C26H26Br2CuN6O2S2 (P-1); r2SCAN+rVV10; magnitude of the O quadrupole coupling constant: 7.02 MHz; O NQR frequency ν_NQR (highest line): 1.91 MHz; main component Vzz of the EFG tensor at S: -23.1 ×10²¹ V/m²; sulfur electric field gradient (EFG) asymmetry parameter: 0.78; magnitude of the S quadrupole coupling constant: 38.8 MHz; S NQR frequency ν_NQR (highest line): 21.3 MHz
AlGaHgSe4 (I-4); r2SCAN+rVV10; magnitude of the Al quadrupole coupling constant: 2.06 MHz; Al NQR frequency ν_NQR (highest line): 0.618 MHz; main component Vzz of the EFG tensor at Se: -15.9 ×10²¹ V/m²; selenium electric field gradient (EFG) asymmetry parameter: 0.51
RbCeMgBr6 (P-31c); r2SCAN+U; magnitude of the Mg quadrupole coupling constant: 0.644 MHz; Mg NQR frequency ν_NQR (highest line): 0.193 MHz; main component Vzz of the EFG tensor at Br: -9.47 ×10²¹ V/m²; bromine electric field gradient (EFG) asymmetry parameter: 0.55; magnitude of the Br quadrupole coupling constant: 70.7 MHz; Br NQR frequency ν_NQR (highest line): 37.1 MHz
AsCu (P63/mmc); r²SCAN; magnitude of the As quadrupole coupling constant: 45.3 MHz; As NQR frequency ν_NQR (highest line): 22.7 MHz
K2ZnS2 (Ibam); r2SCAN+rVV10; magnitude of the Zn quadrupole coupling constant: 3.49 MHz; Zn NQR frequency ν_NQR (highest line): 1.03 MHz; main component Vzz of the EFG tensor at S: -5.86 ×10²¹ V/m²; sulfur electric field gradient (EFG) asymmetry parameter: 0.05; magnitude of the S quadrupole coupling constant: 9.84 MHz; S NQR frequency ν_NQR (highest line): 4.92 MHz
BaCs2O12Os3 (R-3m); r²SCAN; magnitude of the Ba quadrupole coupling constant: 11.3 MHz; Ba NQR frequency ν_NQR (highest line): 5.67 MHz
Al3NiPtRhZr3 (P-6); r²SCAN; magnitude of the Ni quadrupole coupling constant: 13.3 MHz; Ni NQR frequency ν_NQR (highest line): 6.64 MHz; main component Vzz of the EFG tensor at Rh: 20.1 ×10²¹ V/m²; rhodium electric field gradient (EFG) asymmetry parameter: 0.00; main component Vzz of the EFG tensor at Al: 0.91 ×10²¹ V/m²; aluminum electric field gradient (EFG) asymmetry parameter: 0.82
Sb4TaV4 (I4/m); r²SCAN; magnitude of the V quadrupole coupling constant: 3.29 MHz; V NQR frequency ν_NQR (highest line): 0.653 MHz; main component Vzz of the EFG tensor at Sb: -14.9 ×10²¹ V/m²; antimony electric field gradient (EFG) asymmetry parameter: 0.58; magnitude of the Sb quadrupole coupling constant: 196 MHz; Sb NQR frequency ν_NQR (highest line): 55.5 MHz
B2Fe5Ta2V (P4/mbm); r²SCAN; magnitude of the V quadrupole coupling constant: 1.21 MHz; V NQR frequency ν_NQR (highest line): 0.259 MHz; main component Vzz of the EFG tensor at B: -0.23 ×10²¹ V/m²; boron electric field gradient (EFG) asymmetry parameter: 0.62; magnitude of the B quadrupole coupling constant: 0.228 MHz; B NQR frequency ν_NQR (highest line): 0.121 MHz
Cs2CrI4 (I4/mmm); r2SCAN+U+rVV10; magnitude of the Cr quadrupole coupling constant: 8.79 MHz; Cr NQR frequency ν_NQR (highest line): 4.40 MHz
CaCoO3 (C2/c); r2SCAN+U; magnitude of the Co quadrupole coupling constant: 102 MHz; Co NQR frequency ν_NQR (highest line): 21.9 MHz
CrFe2Ni (I-4m2); r²SCAN; magnitude of the Ni quadrupole coupling constant: 4.04 MHz; Ni NQR frequency ν_NQR (highest line): 2.02 MHz
MoPt6Zn (P4/mmm); r²SCAN; magnitude of the Zn quadrupole coupling constant: 0.370 MHz; Zn NQR frequency ν_NQR (highest line): 0.111 MHz
BiCoInLa2 (P4/mmm); r2SCAN+rVV10; magnitude of the Co quadrupole coupling constant: 144 MHz; Co NQR frequency ν_NQR (highest line): 30.9 MHz; main component Vzz of the EFG tensor at In: -45.1 ×10²¹ V/m²; indium electric field gradient (EFG) asymmetry parameter: 0.00; magnitude of the In quadrupole coupling constant: 842 MHz; In NQR frequency ν_NQR (highest line): 140 MHz
BCaPdRh2 (P4/mmm); r²SCAN; magnitude of the B quadrupole coupling constant: 0.394 MHz; B NQR frequency ν_NQR (highest line): 0.197 MHz
CuPd2Sn (P4/mmm); r²SCAN; magnitude of the Cu quadrupole coupling constant: 26.0 MHz; Cu NQR frequency ν_NQR (highest line): 13.0 MHz; main component Vzz of the EFG tensor at Sn: -4.17 ×10²¹ V/m²; tin electric field gradient (EFG) asymmetry parameter: 0.00